[SCAN] Cu2HgSnSSe3 (Amm2) (remark: doubtful: it includes the strain energy of another functional's geometry): ΔE vs. Cm order = 49.86 meV per atom